compound & space group & system & functional & result \\
\hline
CuGaSSe & Cc & (010) surface, 7.7 Å film & DFT-PBEsol & mean distance to the closest neighbouring atom 2.265 Å; height difference between the highest and lowest nuclei in the film 6.377 Å; shortest interatomic contact 2.181 Å \\
Sb & - & (0001) thin film, roughly 7 Å in thickness, outermost Sb sites occupied by As & DFT-PBEsol & mean distance to the closest neighbouring atom 2.802 Å; thickness between the outermost atoms 4.802 Å; nearest-neighbor distance between a substituted site and the rest of the film 2.802 Å \\
WC & P6$_{3}$mc & (10$\bar{1}$0) facet, thickness t = 10.8 Å & DFT-PBE & mean distance to the closest neighbouring atom 2.003 Å; height difference between the highest and lowest nuclei in the film 9.270 Å; shortest interatomic contact 1.977 Å \\
HfWC & P3m1 & (11$\bar{2}$0) facet, thickness t = 7.7 Å & DFT-PBEsol & mean distance to the closest neighbouring atom 2.100 Å; height difference between the highest and lowest nuclei in the film 6.284 Å; shortest interatomic contact 1.991 Å \\
CoFe & Cmmm & (010) facet, thickness t = 4.0 Å & DFT-PBEsol & mean distance to the closest neighbouring atom 2.364 Å; height difference between the highest and lowest nuclei in the film 2.050 Å; shortest interatomic contact 2.306 Å \\
Pt & Fm-3m & (001) surface, 7.8 Å film & DFT (LDA) & mean distance to the closest neighbouring atom 2.707 Å; height difference between the highest and lowest nuclei in the film 5.693 Å; shortest interatomic contact 2.707 Å \\
RbBr & Pm$\bar{3}$m & (110) facet, thickness t = 5.6 Å & DFT (LDA) & mean distance to the closest neighbouring atom 3.379 Å; height difference between the highest and lowest nuclei in the film 2.815 Å; shortest interatomic contact 3.379 Å \\
CdZnF$_{4}$ & Cmmm & (100) facet, thickness t = 13.9 Å & DFT-PBEsol & mean distance to the closest neighbouring atom 2.049 Å; height difference between the highest and lowest nuclei in the film 13.48 Å; shortest interatomic contact 1.957 Å \\
MoSiC$_{2}$ & P6$_{3}$mc & (11$\bar{2}$0) facet, thickness t = 7.8 Å & DFT-PBE & mean distance to the closest neighbouring atom 1.894 Å; height difference between the highest and lowest nuclei in the film 6.562 Å; shortest interatomic contact 1.800 Å \\
HfZr & P$\bar{6}$m2 & (11$\bar{2}$0) facet, thickness t = 9.6 Å & DFT-PBE & mean distance to the closest neighbouring atom 3.045 Å; height difference between the highest and lowest nuclei in the film 7.798 Å; shortest interatomic contact 3.010 Å \\
AgCuCl$_{2}$ & P3m1 & (11$\bar{2}$0) facet, thickness t = 5.9 Å & DFT-PBE & mean distance to the closest neighbouring atom 2.326 Å; height difference between the highest and lowest nuclei in the film 4.502 Å; shortest interatomic contact 2.237 Å \\
B2 KCl & Pm$\bar{3}$m & (110) facet, thickness t = 16.3 Å & DFT-PBE & mean distance to the closest neighbouring atom 3.290 Å; height difference between the highest and lowest nuclei in the film 13.58 Å; shortest interatomic contact 3.258 Å \\
Nb$_{4}$CoSi & P4/mcc & (101) facet, thickness t = 7.7 Å & DFT-PBEsol & mean distance to the closest neighbouring atom 2.509 Å; height difference between the highest and lowest nuclei in the film 6.177 Å; shortest interatomic contact 2.385 Å \\
Mg$_{2}$SnS$_{3}$ & P$\bar{3}$m1 & (10$\bar{1}$0) facet, thickness t = 13.1 Å & DFT-r2SCAN & mean distance to the closest neighbouring atom 2.496 Å; height difference between the highest and lowest nuclei in the film 12.41 Å; shortest interatomic contact 2.313 Å \\
InGaSe$_{2}$ & R3m & 2D sheet, 1-layer slab & PBE+D3(BJ) & mean distance to the closest neighbouring atom 2.572 Å; thickness between the outermost atoms 5.130 Å; unit cell dimension a 3.888 Å \\
tetrataenite (NiFe) & - & (110) facet, thickness t = 7.0 Å & DFT-PBEsol & mean distance to the closest neighbouring atom 2.436 Å; height difference between the highest and lowest nuclei in the film 5.239 Å; shortest interatomic contact 2.428 Å \\
TaNbWC$_{3}$ & Imm2 & (010) facet, thickness t = 8.9 Å & DFT-PBE & mean distance to the closest neighbouring atom 2.139 Å; height difference between the highest and lowest nuclei in the film 6.856 Å; shortest interatomic contact 2.037 Å \\
NaTl & Fd-3m & (001) surface, 11.2 Å film & DFT-PBEsol & mean distance to the closest neighbouring atom 3.234 Å; height difference between the highest and lowest nuclei in the film 10.07 Å; shortest interatomic contact 3.168 Å \\
CaF2-type NiSi$_{2}$ & - & (110) facet, thickness t = 9.6 Å & DFT-PBE & mean distance to the closest neighbouring atom 2.323 Å; height difference between the highest and lowest nuclei in the film 7.779 Å; shortest interatomic contact 2.282 Å \\
anti-NiAs-type NbN & - & (10$\bar{1}$0) facet, thickness t = 5.2 Å & DFT-PBE & mean distance to the closest neighbouring atom 2.130 Å; height difference between the highest and lowest nuclei in the film 3.795 Å; shortest interatomic contact 2.114 Å \\
B20 NiSi & - & (001) facet, thickness t = 4.5 Å & DFT-PBEsol & mean distance to the closest neighbouring atom 2.273 Å; height difference between the highest and lowest nuclei in the film 2.829 Å; shortest interatomic contact 2.254 Å \\
VCoSi & Pnma & (100) facet, thickness t = 11.9 Å & DFT-PBE & mean distance to the closest neighbouring atom 2.332 Å; height difference between the highest and lowest nuclei in the film 11.68 Å; shortest interatomic contact 2.241 Å \\
InAl$_{2}$PAs$_{2}$ & I$\bar{4}$m2 & (100) facet, thickness t = 4.1 Å & DFT-PBEsol & mean distance to the closest neighbouring atom 2.393 Å; height difference between the highest and lowest nuclei in the film 2.750 Å; shortest interatomic contact 2.285 Å \\
NaCoF$_{4}$ & Cmmm & (010) facet, thickness t = 14.2 Å & DFT-PBEsol & mean distance to the closest neighbouring atom 1.957 Å; height difference between the highest and lowest nuclei in the film 13.39 Å; shortest interatomic contact 1.816 Å \\
SiGeO$_{4}$ & P$\bar{4}$2$_{1}$m & (100) facet, thickness t = 6.5 Å & DFT-PBE & mean distance to the closest neighbouring atom 1.775 Å; height difference between the highest and lowest nuclei in the film 6.271 Å; shortest interatomic contact 1.714 Å \\
epsilon-InSe & - & 2D sheet, 2 monolayers & PBE+D3(BJ) & mean distance to the closest neighbouring atom 2.662 Å; thickness between the outermost atoms 13.70 Å; average layer-to-layer distance 8.322 Å \\
NbPdSi & Pnma & (001) surface, 11.1 Å film & DFT-PBEsol & mean distance to the closest neighbouring atom 2.501 Å; height difference between the highest and lowest nuclei in the film 9.579 Å; shortest interatomic contact 2.405 Å \\
PdNi$_{5}$ & P2/m & (001) facet, thickness t = 12.2 Å & DFT-PBEsol & mean distance to the closest neighbouring atom 2.458 Å; height difference between the highest and lowest nuclei in the film 10.26 Å; shortest interatomic contact 2.423 Å \\
trigonal AlInBAs₃ & P3m1 & (11-20) surface, film thickness 7.9 Å & DFT-PBE & mean distance to the closest neighbouring atom 2.305 Å; height difference between the highest and lowest nuclei in the film 7.187 Å; shortest interatomic contact 2.050 Å \\
ZrAl3 & - & (100) film, about 8 Å thick, with Co for the outermost Al & DFT-PBE & mean distance to the closest neighbouring atom 2.467 Å; thickness between the outermost atoms 5.883 Å; nearest-neighbor distance between a substituted site and the rest of the film 2.404 Å \\
AuScSSe & P3m1 & 2D sheet, 2 monolayers & PBE+D3(BJ) & mean distance to the closest neighbouring atom 2.474 Å; thickness between the outermost atoms 9.861 Å; average layer-to-layer distance 6.370 Å \\
HfZr2NbN4 & P-6m2 & (11-20) surface, 7.7 Å film & DFT-PBEsol & mean distance to the closest neighbouring atom 2.135 Å; height difference between the highest and lowest nuclei in the film 6.174 Å; shortest interatomic contact 2.012 Å \\